Calculated properties

Calculations on the reaction P-O + HCl → P-Cl + H-O of one molecule with one P-O bond in phosphosilicate glass with one P to eight Si (modelled as Si32P4O74) (at one 1.58 Å bond picked for a low transition state, with the attacked P bonded to 4 O, and the leaving O to 1 P and 1 Si at an angle of 137° to the bond) with r2SCAN on r2SCAN+rVV10 geometries (remark: barely checked against measurements; the glass is a bond-switching model; other bonds change too; probably about 0.2 eV too low, to judge by coupled cluster on molecules; the highest of 2 saddles) yield an energy of the activated complex relative to the free gas and the bare glass of 1.50 eV and an E$_{a}$ (from the molecule's lowest state next to the bond) of 1.48 eV.

With transition-state theory on HSE06-D3(BJ)//r2SCAN+rVV10 with a ωB97M-V cluster correction, we obtain for the etch step (*Ge)2(*GeF)SiF + HF(g) → (*Ge)(*GeF)SiF2 + *GeH (HF breaking the Si-Ge back bond) on (100) surface of Si$_{0.5}$Ge$_{0.5}$ in the 2×1 reconstruction with one F at each end of every dimer (site: Si, initial bonds: F 1.59 Å, Ge 2.38 Å, Ge 2.38 Å, Ge 2.46 Å, bond broken: 2.38 Å, cell area: 1.22 nm²) (remark: r2SCAN+rVV10 missed its lab check on barriers; one random arrangement of the alloy) a log10 reaction rate (s⁻¹ per free site, from gas, 1 Torr, 25 °C) of -16.5, a log10 reaction rate (s⁻¹ per free site, from gas, 1 Torr, 250 °C) of -8.2, a log10 reaction rate (s⁻¹ per free site, from gas, 1 Torr, 600 °C) of -3.7, a log base 10 of the per-second reaction rate constant of the adsorbed species at 25 °C of -14.6, a log base 10 of the per-second reaction rate constant of the adsorbed species at 250 °C of -2.9 and a log base 10 of the per-second reaction rate constant of the adsorbed species at 600 °C of 3.3.

With ωB97M-V//ωB97X-D3(BJ), we obtain for the gas-phase dissociative ionization e⁻ + La(iPr-fmd) → La + iPr-fmd⁺ (rearranged) + 2 e⁻ (iPr-fmd: N,N'-diisopropylformamidinato) (remark: not checked against measurements; a ground state's spin is unsure; an atom's spin-orbit lowering may be too small) a 0 K thermochemical threshold energy of 10.12 eV.

Calculations on the gas-phase dissociation ZnEt(nBu)⁺ → ZnEt + nBu⁺ (rearranged) with ωB97M-V//ωB97X-D3(BJ) (remark: not checked against measurements) yield a ΔE$_{diss}$(0 K) of 1.75 eV.